DFT results

r²SCAN predicts that the 189Os Mössbauer spectrum of Ho2OsGe2 (C2/m) has an Os IS (vs. 189Ir source) of 0.29 mm/s.